At the HISS level, the N-decorated V_O near the interface between Al₂O₃ and Al₀.₂₅Ga₀.₇₅N(0001) (0.8 Å into the amorphous Al2O3 from interface 1, the Ga face, (0001), of Al0.25Ga0.75N against Al2O3) (remark: one site in one model; shallow levels aren't counted) shows an equilibrium charge state with EF = E_VBM of Al₀.₂₅Ga₀.₇₅N of 3 e and a stable charge state for the Fermi level at the Al₀.₂₅Ga₀.₇₅N conduction band minimum of -1 e.